crystal, system, functional, remark, "change in transition-state energy from the clean surface, with both energies relative to the gas [eV]"
reaction Ni(dmap)2* → Ni(CH3N(CH3)CHCH(CH3)O)(dmap)* + H* on Ni/Si-terminated NiSi(111) precovered with 3.9 CH3 per nm², "1.54 nm² cell, dmap: 1-dimethylamino-2-propoxide", RPBE//rev-vdW-DF2, "the layer rearranges into a higher form than its reference, and a lower one may exist; the clean surface was searched harder than the layer", 2.39